Computed values

Within RPBE on rescaled PBEsol geometries, cleavage through a sheet of interstitial H in the (110) plane of Fe (space group Im-3m) (4.55 H per nm² or 1 per 4 primitive cells of the plane, neutral cell, cut between atomic planes 1.97 Å apart) (remark: not checked against measurements) is found to have a change in the rigid work of separation per H atom (from the pure crystal's) of -0.65 eV, a peak traction (in rigid separation, estimated at PBEsol's peak opening) of 29.9 GPa and a relative change in the peak traction (from the pure crystal's, estimated at PBEsol's peak opening) of -1.0 %.